Simulation summary

According to HSE06, N on O's site in cubic Y2O3 (space group Ia-3) (charge +3, spin 1, about C1 symmetry, nucleus: Y with 5 O at 2.15 to 2.38 Å and 1 N at 2.45 Å, 2.45 Å from the atom with the most spin) (remark: this charge is never the stable one; the isotropic part lacks core polarization) has a ⁸⁹Y HFC principal value (smallest in magnitude) of -0.08 MHz, a ⁸⁹Y hyperfine A-tensor eigenvalue of second-largest magnitude of 6.41 MHz and an yttrium-89 principal hyperfine coupling of greatest magnitude of 6.61 MHz.